Relaxed structures from a DFT study of these cases:
- the reaction Sc* + NMe3(g) → Sc(NMe3)* at a top Sc atom (originally bonded to 5 F) on ScF3(100) at its fivefold site
- the reaction Sc(NMe3)* + 3 F* → Sc vacancy + ScF3(NMe3)(g) at a top Sc atom (originally bonded to 5 F) on ScF3(100) at its fivefold site
- the reaction Sc* + 3 F* → Sc vacancy + ScF3(g) at a top Sc atom (originally bonded to 5 F) on ScF3(100) at its fivefold site
- the reaction Sc* + 3 F* + NMe3(g) → Sc vacancy + ScF3(NMe3)(g) at a top Sc atom (originally bonded to 5 F) on ScF3(100) at its fivefold site
- the etch reaction ScF3(s) + NMe3(g) → ScF3(NMe3)(g) of bulk ScF3 (Pm-3m)
- a top Sc atom (originally bonded to 5 F) carrying 1 NMe3 on ScF3(100) at its fivefold site

They can include metastable forms and reference structures, such as a clean host or a free molecule. Learned potentials proposed many of the starting structures, and made any amorphous part.

A slab (C3F90H9NSc30), relaxed in r2SCAN+rVV10 with the first 35 atoms held:
133
Lattice="12.7155 0 0 0 12.7155 0 0 0 32.5" pbc="T T F"
F 8.837 1.39 6.002
F 1.21 3.934 6.002
F 6.298 6.477 6
F 11.379 9.02 6.001
F 3.749 11.561 6.002
Sc 8.912 1.263 7.825
Sc 1.282 3.806 7.824
Sc 6.368 6.349 7.822
Sc 11.455 8.892 7.823
Sc 3.825 11.435 7.824
F 10.866 0.598 7.906
F 0.639 1.844 7.917
F 3.237 3.141 7.907
F 5.725 4.387 7.915
F 8.323 5.684 7.906
F 10.812 6.931 7.918
F 0.694 8.227 7.903
F 3.183 9.474 7.919
F 5.78 10.771 7.904
F 8.268 12.017 7.918
F 4.487 0.663 8.087
F 6.963 1.904 8.101
F 9.573 3.205 8.089
F 12.049 4.447 8.099
F 1.943 5.748 8.091
F 4.419 6.989 8.096
F 7.029 8.292 8.088
F 9.506 9.533 8.1
F 12.117 10.835 8.087
F 1.877 12.076 8.102
Sc 0.005 0.001 8.293
Sc 5.091 2.544 8.293
Sc 10.177 5.087 8.293
Sc 2.548 7.63 8.292
Sc 7.634 10.173 8.293
F 8.962 1.173 10.031
F 1.34 3.681 9.967
F 6.434 6.211 9.965
F 11.538 8.771 9.969
F 3.911 11.297 9.964
F 12.643 0.165 10.203
F 5.033 2.695 10.207
F 10.081 5.221 10.208
F 2.454 7.792 10.206
F 7.529 10.322 10.202
Sc 1.275 3.809 11.917
Sc 6.36 6.342 11.915
Sc 11.452 8.895 11.919
F 9.526 9.494 11.939
Sc 3.828 11.433 11.911
F 1.904 12.043 11.928
F 4.437 0.641 11.951
Sc 8.912 1.256 12.025
F 12.064 4.413 11.966
F 1.881 5.737 11.966
F 4.432 6.954 11.954
F 6.968 8.265 11.952
F 12.07 10.815 11.968
F 6.979 1.873 12.06
F 9.515 3.193 12.063
F 10.838 0.651 12.224
F 0.684 1.899 12.232
F 3.182 3.207 12.185
F 5.755 4.437 12.225
F 8.269 5.75 12.229
F 10.85 6.989 12.187
F 0.642 8.291 12.243
F 3.218 9.527 12.217
F 5.728 10.819 12.246
F 8.301 12.047 12.214
Sc 5.088 2.529 12.264
Sc 10.178 5.08 12.264
Sc 2.549 7.621 12.263
Sc 7.638 10.151 12.252
Sc 0.018 12.705 12.252
F 1.2 4.015 13.977
F 6.243 6.532 13.972
F 11.323 9.08 13.989
F 3.698 11.64 13.966
F 8.868 1.333 14.069
F 5.039 2.389 14.219
F 10.305 5.033 14.219
F 2.637 7.485 14.219
F 7.745 9.935 14.199
F 0.137 12.506 14.2
Sc 1.263 3.829 15.885
Sc 6.341 6.342 15.877
Sc 11.442 8.921 15.899
Sc 3.827 11.44 15.868
F 10.833 0.612 16.044
F 0.67 1.936 15.974
F 0.603 8.28 16.049
F 5.692 10.774 15.953
F 8.268 12.045 16.047
Sc 8.918 1.235 16.095
F 3.117 3.169 16.143
F 5.724 4.466 16.054
F 8.217 5.708 16.053
F 10.848 7.041 16.127
F 3.224 9.56 16.091
F 7.013 1.889 16.2
F 9.542 3.152 16.203
F 4.465 0.543 16.345
Sc 5.08 2.521 16.341
F 12.135 4.408 16.344
Sc 10.173 5.085 16.337
F 1.899 5.669 16.283
F 4.499 6.949 16.318
F 6.995 8.168 16.279
Sc 7.62 10.13 16.306
F 1.98 12.025 16.279
Sc 0.041 12.714 16.308
Sc 2.546 7.625 16.358
F 9.593 9.503 16.361
F 12.083 10.751 16.351
F 0.053 0.264 18.137
F 7.384 10.288 18.133
F 5.062 2.705 18.174
F 10.039 5.222 18.17
F 2.431 7.777 18.18
N 9.034 1.01 18.414
H 9.084 11.613 18.465
H 10.69 12.412 18.463
H 7.079 0.232 18.568
H 10.832 2.103 18.568
H 7.19 1.997 18.767
H 9.356 3.076 18.766
C 9.668 12.453 18.827
C 7.671 1.047 18.986
C 9.825 2.121 18.986
H 9.694 12.403 19.922
H 7.722 0.916 20.073
H 9.898 2.002 20.072

A slab (C3F90H9NSc30), relaxed in r2SCAN+rVV10 with the first 35 atoms held:
133
Lattice="12.7155 0 0 0 12.7155 0 0 0 32.5" pbc="T T F"
F 8.837 1.39 6.002
F 1.21 3.934 6.002
F 6.298 6.477 6
F 11.379 9.02 6.001
F 3.749 11.561 6.002
Sc 8.912 1.263 7.825
Sc 1.282 3.806 7.824
Sc 6.368 6.349 7.822
Sc 11.455 8.892 7.823
Sc 3.825 11.435 7.824
F 10.866 0.598 7.906
F 0.639 1.844 7.917
F 3.237 3.141 7.907
F 5.725 4.387 7.915
F 8.323 5.684 7.906
F 10.812 6.931 7.918
F 0.694 8.227 7.903
F 3.183 9.474 7.919
F 5.78 10.771 7.904
F 8.268 12.017 7.918
F 4.487 0.663 8.087
F 6.963 1.904 8.101
F 9.573 3.205 8.089
F 12.049 4.447 8.099
F 1.943 5.748 8.091
F 4.419 6.989 8.096
F 7.029 8.292 8.088
F 9.506 9.533 8.1
F 12.117 10.835 8.087
F 1.877 12.076 8.102
Sc 0.005 0.001 8.293
Sc 5.091 2.544 8.293
Sc 10.177 5.087 8.293
Sc 2.548 7.63 8.292
Sc 7.634 10.173 8.293
F 8.96 1.189 10.037
F 1.341 3.696 9.966
F 6.434 6.235 9.968
F 11.537 8.795 9.964
F 3.892 11.313 9.964
F 12.653 0.132 10.207
F 5.026 2.68 10.205
F 10.077 5.2 10.207
F 2.462 7.769 10.207
F 7.552 10.295 10.206
Sc 1.273 3.809 11.916
Sc 6.362 6.346 11.919
Sc 11.455 8.896 11.915
Sc 3.828 11.432 11.914
F 4.422 0.645 11.98
Sc 8.909 1.263 12.033
F 12.061 4.409 11.975
F 1.875 5.736 12
F 4.435 6.952 11.975
F 6.967 8.268 12.008
F 9.527 9.492 11.975
F 12.064 10.818 12.016
F 1.902 12.034 11.988
F 6.974 1.868 12.065
F 9.509 3.2 12.097
F 10.859 6.986 12.136
F 10.837 0.665 12.214
F 0.689 1.896 12.193
F 3.183 3.218 12.184
F 5.761 4.436 12.188
F 8.273 5.76 12.217
F 0.649 8.299 12.225
F 3.224 9.522 12.199
F 5.735 10.829 12.199
F 8.309 12.052 12.203
Sc 5.086 2.534 12.259
Sc 10.178 5.087 12.263
Sc 2.551 7.621 12.269
Sc 7.641 10.16 12.267
Sc 0.013 12.71 12.265
F 1.175 3.949 13.982
F 6.252 6.462 13.986
F 11.34 9.001 13.981
F 3.771 11.569 13.974
F 8.866 1.322 14.085
F 5.058 2.442 14.214
F 10.294 5.112 14.219
F 2.632 7.492 14.226
F 7.697 10.025 14.223
F 0.098 12.605 14.222
Sc 1.255 3.822 15.893
Sc 6.344 6.347 15.898
Sc 11.452 8.91 15.893
Sc 3.827 11.427 15.884
Sc 8.904 1.282 16.117
F 3.118 3.186 16.09
F 9.547 3.187 16.119
F 5.749 4.466 16.148
F 8.221 5.735 16.13
F 0.61 8.268 16.066
F 3.229 9.546 16.107
F 5.696 10.804 16.126
F 10.809 0.612 16.164
F 0.657 1.944 16.154
F 6.977 1.86 16.201
F 10.852 7.046 16.199
F 6.977 8.191 16.237
F 1.973 12.021 16.225
F 8.294 12.072 16.155
F 4.429 0.559 16.272
Sc 5.058 2.522 16.332
F 12.128 4.426 16.303
Sc 10.179 5.104 16.338
F 1.894 5.659 16.286
F 4.497 6.938 16.321
F 9.601 9.501 16.296
F 12.086 10.745 16.264
Sc 0.029 12.699 16.348
Sc 2.547 7.615 16.369
Sc 7.642 10.148 16.355
F 4.941 2.595 18.173
F 10.107 5.111 18.183
F 2.444 7.751 18.193
F 7.556 10.158 18.195
F 0.093 12.708 18.19
N 8.914 1.508 18.44
H 10.699 2.635 18.485
H 8.438 3.565 18.463
H 7.035 2.469 18.634
H 7.372 0.087 18.689
H 10.919 0.88 18.712
H 9.01 12.133 18.753
C 10.287 1.733 18.938
C 8.074 2.637 18.897
C 8.389 0.264 19.037
H 10.264 1.877 20.024
H 8.147 2.721 19.988
H 8.378 0.345 20.129

A molecule (C3F3H9NSc), relaxed in r2SCAN+rVV10:
17
C3F3H9NSc
Sc -0.286 0.708 1.913
F -2.144 0.514 1.941
F 0.762 -0.575 2.779
F 0.434 2.408 1.624
N 0.025 -0.062 -0.168
C -0.719 0.805 -1.096
C -0.48 -1.444 -0.229
C 1.467 -0.023 -0.464
H -1.777 0.784 -0.836
H -0.593 0.462 -2.13
H -0.349 1.826 -1.008
H -0.346 -1.859 -1.235
H -1.539 -1.45 0.025
H 0.064 -2.057 0.488
H 1.662 -0.392 -1.478
H 1.998 -0.646 0.255
H 1.822 1.004 -0.38
